Computed values

transition-state theory on ωB97M-V//r2SCAN+rVV10 run on amorphous SiO2 with 4.1 OH/nm², H2 adsorbed on a full inhibitor layer of dichlorodimethylsilane (bound by SiMe2Cl2 + H* → SiC2H6Cl* + HCl; 2.8 per nm²), 1.45 nm² supercell (remark: r2SCAN+rVV10 missed its lab check on layers' densities and losses; one patch of a glass that a learned potential made; the slab has a lower form) finished: base-10 logarithm of the rate constant for desorption of the intact molecule in s⁻¹ at 150 °C = 12.7, base-10 logarithm of the rate constant for desorption of the intact molecule in s⁻¹ at 250 °C = 12.7, base-10 logarithm of the rate constant for desorption of the intact molecule in s⁻¹ at 350 °C = 12.7, base-10 logarithm of the rate constant for desorption of the intact molecule in s⁻¹ at 450 °C = 12.6